Task: estimate the SevenNet-0+D3(BJ) (machine-learned potential) result for GeSi2N4 (Pm) (+0.8% uniaxial strain along [001]).
Answer: energy relative to the unstrained cell 0.550 meV/atom and uniaxial stress, positive in tension 1.993 GPa